Q: What does DFT-r2SCAN give for an isolated sheet of InCl₃ (in the InBr₃ lattice)?
A: The ionization energy is 8.6 eV.

Q: What does rVV10 give for an isolated sheet of BiSbSeTe₂ (biaxially strained in plane by +4%) (remark: doubtful)?
A: The ionization energy is 5.6 eV.

Task: estimate the DFT-PBE result for an isolated sheet of MgSn₂O₃.
Answer: ionization energy 4.8 eV

Q: What does HSE06@PBE give for an isolated sheet of WMoS₄ (biaxially strained in plane by +1.5%)?
A: The ionization energy is 5.9 eV.

Q: What does DFT-PBE give for a sheet of TiS2?
A: The ionization energy is 5.8 eV.

Q: What does DFT-HSE06 give for an isolated sheet of Sn₃SSe₅ (remark: doubtful)?
A: The ionization energy is 6.6 eV.

Task: estimate the WC result for an isolated sheet of SnGeSSe.
Answer: ionization energy 4.7 eV

Task: estimate the PBE0 result for a sheet of GaS (+1.2% biaxial strain in its plane).
Answer: ionization energy 7.1 eV

Q: What does DFT-PBE give for an isolated sheet of HfZrN₂Br₂ (uniaxial strain of +6% in the sheet plane, transverse to the shortest primitive vector) (remark: doubtful)?
A: The ionization energy is 6.2 eV.

Task: estimate the DFT-r2SCAN result for a sheet of PtSe2 (+1% uniaxial strain in its plane, at right angles to a shortest lattice vector, other dimensions held).
Answer: ionization energy 6.0 eV

Q: What does LAK give for an isolated sheet of WSSe (remark: doubtful)?
A: The ionization energy is 6.0 eV.

Q: What does DFT-PBE give for a sheet of KBr?
A: The ionization energy is 6.0 eV.

Task: estimate the DFT-PBE result for a sheet of ZrTiS6 (+3% biaxial strain in its plane) (remark: doubtful).
Answer: ionization energy 5.8 eV

Q: What does DFT-PBE give for an isolated sheet of CPH₆F (remark: doubtful)?
A: The ionization energy is 6.5 eV.

Task: estimate the DFT-r2SCAN result for an isolated sheet of InSe.
Answer: ionization energy 6.2 eV

Task: estimate the DFT-PBEsol result for an isolated sheet of Sn₂SSe₃ (remark: doubtful: the cells may differ in a second way, such as a distortion that only some of them made, so their differences needn't come from the stated change).
Answer: ionization energy 6.1 eV